Computed values

[r2SCAN meta-GGA] tetragonal Mg5CuAg4 (space group No. 123): resistivity times mean free path along worst axis = 10.3 ×10⁻¹⁶ Ω m²
[r²SCAN+rVV10] monoclinic K2Ag2PuTe4 (space group No. 12): electron density of states mass = 6.0 m_e, effective density of conduction states at 300 K = 3.7e+20 per cm³, distance to the next conduction band of its spin = 0.01 eV, hole mass = 0.99 m_e, hole density of states mass = 1.4 m_e, effective density of valence states at 300 K = 4.3e+19 per cm³
[r²SCAN+U+rVV10] trigonal RbNiIrCl6 (space group No. 149): other spins edge below the valence band top = 0.01 eV, other spins edge above the conduction band bottom = 0.24 eV
[r2SCAN meta-GGA] rhombohedral Li5Sn2 (space group No. 166): unscreened plasma energy of free electrons = 4.23 eV, least unscreened plasma energy over polarisations = 3.87 eV, lowest plasmon = 12.22 eV, sunlight absorbed by an opaque piece = 54 %, daylight through a 10 nm film = 34 %, width of hyperbolic range = 0.00 eV
[r²SCAN shifted to the HSE06 gap] triclinic Mn3S4 (space group No. 2): refractive index at long wavelengths = 3.44, electronic permittivity = 11.9, refractive index at 589 nm = 2.85, birefringence at long wavelengths = 0.919, birefringence at 589 nm = 0.462, onset of direct absorption at 1 per μm = 1.21 eV
[r²SCAN+rVV10] monoclinic Y2NBrCl2 (space group No. 12): calculated band gap = 2.25 eV
[r²SCAN+rVV10] orthorhombic Ba2PtSb3 (space group No. 69): mean Bader charge (Ba) = 1.32 e, mean Bader charge (Pt) = -1.11 e, mean Bader charge (Sb) = -0.51 e
[r2SCAN meta-GGA] U2FeAl20 (space group I-42m): sizes of spin moments (with spin-orbit coupling, U) = 1.86 μB
[r2SCAN meta-GGA] Au2HfAl (space group P63/mmc): reflectance (450 nm) = 42 %, reflectance (550 nm) = 48 %, reflectance (633 nm) = 48 %, reflectance (650 nm) = 49 %
[r2SCAN meta-GGA] monoclinic Na4MnGe2Se6 (space group No. 5): net moment = 0.00 μB per atom
[r2SCAN meta-GGA] LaNi2Pt3 (space group P6/mmm): mean Bader charge (La) = 1.71 e, mean Bader charge (Ni) = 0.12 e, mean Bader charge (Pt) = -0.65 e
[r²SCAN shifted to the HSE06 gap] monoclinic PuZrF7 (space group No. 4): onset of direct absorption at 1 per μm = 3.79 eV, calculated onset above band gap = 0.18 eV, onset of direct absorption at 10 per μm = 7.18 eV, direct absorption at 589 nm = 0.00 per μm, efficiency of an ideal solar cell 0.5 μm thick by direct absorption = 0.4 %
[r2SCAN meta-GGA] La6CoRh2Pd (space group R3): electrons per atom (filled shells, Rh 4d) = 8.3, band centre from the Fermi level (filled shells, Rh 4d) = -2.74 eV, electrons per atom (filled shells, Pd 4d) = 9.2, band centre from the Fermi level (filled shells, Pd 4d) = -3.69 eV
[r2SCAN meta-GGA] triclinic RuMo2Se4 (space group No. 2): nearest neighbours (Ru–Se) = 2.47 Å, nearest neighbours (Mo–Se) = 2.51 Å
[r2SCAN meta-GGA] monoclinic SrCa2Pd2 (space group No. 15): field gradient Vzz (Sr) = 5.76 ×10²¹ V/m², field gradient's asymmetry (Sr) = 0.20, quadrupole coupling size (Sr) = 42.5 MHz, highest NQR line (Sr) = 7.06 MHz, field gradient Vzz (Ca) = 3.22 ×10²¹ V/m², field gradient's asymmetry (Ca) = 0.79
[r2SCAN meta-GGA] NaAg(CO3)2 (space group R-3): field gradient Vzz (Na) = -0.71 ×10²¹ V/m², field gradient's asymmetry (Na) = 0.00, quadrupole coupling size (Na) = 1.78 MHz, highest NQR line (Na) = 0.889 MHz, field gradient Vzz (Ag) = -0.97 ×10²¹ V/m², field gradient's asymmetry (Ag) = 0.00